First-principles data

Boltzmann equation in r2SCAN predicts that Zn2CdMgO4 in I-42m has a proportion of the phonon thermal conductivity due to interband tunnelling at room temperature in r2SCAN of 1.09 %, a κL anisotropy (max/min) at room temperature from the r²SCAN phonon BTE of 1.31, a smallest principal value of the lattice thermal conductivity tensor at room temperature from the Boltzmann transport equation with r²SCAN of 11.83 W/m·K, a mean phonon Γ/ω (r2SCAN, 300 K) of 1.1 % and a κl,avg (300 K, phonon BTE, r2SCAN) of 14.25 W/m·K.

Boltzmann equation in r2SCAN gives Ruddlesden–Popper Zr2Ba3O7 a proportion of the phonon thermal conductivity due to interband tunnelling at room temperature in r2SCAN of 14.1 %, a κL anisotropy (max/min) at room temperature from the r²SCAN phonon BTE of 1.89, a smallest principal value of the lattice thermal conductivity tensor at room temperature from the Boltzmann transport equation with r²SCAN of 1.97 W/m·K, a mean phonon Γ/ω (r2SCAN, 300 K) of 4.4 % and a κl,avg (300 K, phonon BTE, r2SCAN) of 3.13 W/m·K.

Boltzmann equation in r2SCAN gives α-FeP4 in P21/c a proportion of the phonon thermal conductivity due to interband tunnelling at room temperature in r2SCAN of 1.33 %, a κL anisotropy (max/min) at room temperature from the r²SCAN phonon BTE of 1.28, a smallest principal value of the lattice thermal conductivity tensor at room temperature from the Boltzmann transport equation with r²SCAN of 29.56 W/m·K, a mean phonon Γ/ω (r2SCAN, 300 K) of 0.2 % and a κl,avg (300 K, phonon BTE, r2SCAN) of 34.41 W/m·K.